Phosphorus substituting for carbon (3-fold site) in Y₂Cr₂C₃ (C2/m, monoclinic) (1 out of 12) was studied in DFT (LDA) (remark: doubtful: it includes the strain energy of another functional's geometry), where its energy of substitution equals -0.8 eV. Within DFT-HSE06, neutral lead on the zirconium site in lead zirconate (Imma, orthorhombic) (30-atom simulation cell) is found to have an average outward movement of the atoms coordinating the defect site of 0.045 Å and a displacement d_max of the most displaced host atom of 0.065 Å. Within DFT-r2SCAN, a neutral barium vacancy in Ba₂SrPd₉ (C2/m, monoclinic) (36-atom simulation cell) is found to have an average outward movement of the atoms coordinating the defect site of -0.064 Å and a displacement d_max of the most displaced host atom of 0.420 Å. Within PET-OMat-S (machine-learned potential), magnesium substituting for gold in AcAuAsH (P3m1, trigonal) (1 out of 8) is found to have an energy of substitution of -0.1 eV. The (010) surface of CdSbO2Cl (P21/m) (6.0 Å film) was studied in DFT (LDA), where its ionization potential equals 6.0 eV. Within DFT-r2SCAN, In substituting for Al in MnAl12 (Im-3) (1 in 24) is found to have a unit-cell edge length a of 7.468 Å, an average distance from the dopant site to its 11 nearest neighbors of 2.852 Å and a relative change in volume per atom of 2.006 %. Ir₂Rh (P3̄m1, trigonal) was studied in DFT-PBEsol, where its density of states within about 0.2 eV of the Fermi energy equals 0.992 states/eV per atom and its Fermi velocity averaged over the Fermi surface equals 6.283 10⁵ m/s. Antimony substituting for tellurium (site 2 of 2) in Pt₂SSe₂Te (Cm, monoclinic) (25% Sb doping) was studied in DFT (LDA), where its density of states within about 0.4 eV of the Fermi energy equals 0.247 states/eV per atom. A neutral zinc self-interstitial in Cd₅ZnS₂Se₄ (Cm, monoclinic) (vs. pure elements, 36 atoms/cell) was studied in DFT-PBEsol, where its E_f equals 1.8 eV. Within DFT-PBEsol, phosphorus substituting for carbon in Y₆In₂C (Fm3̄m, cubic) (1 out of 4) is found to have an energy of substitution of -0.7 eV. Sb substituting for Ca in rock-salt CaO (Fm-3m) (1 in 16) was studied in DFT-r2SCAN, where its energy of substitution equals 7.6 eV. The (010) surface of AgZnGaTe3 (Cm) (8.7 Å film) was studied in DFT-HSE06, where its ionization potential equals 5.6 eV.